Calculations on the reaction SiH3CH3(g) → SiH2CH3* + H* (dissociative adsorption) at two neighbouring atoms of a step's edge (bare Si and bare Si) on H-covered Si(001)-(2×1) with unrebonded SB step edges, apart from the reacting sites (4.73 nm² surface cell) with transition-state theory on RPBE//r2SCAN+rVV10 (remark: r2SCAN+rVV10 missed its lab check on barriers; a spin crossing wasn't calculated) yield a log10 r (r in s⁻¹ per free site), from the gas phase at 1 Torr and 400 °C of -1.8, a log10 r (r in s⁻¹ per free site), from the gas phase at 1 Torr and 600 °C of -1.0, a log10 r (r in s⁻¹ per free site), from the gas phase at 1 Torr and 800 °C of -0.4 and a log10 r (r in s⁻¹ per free site), from the gas phase at 1 Torr and 1000 °C of 0.1.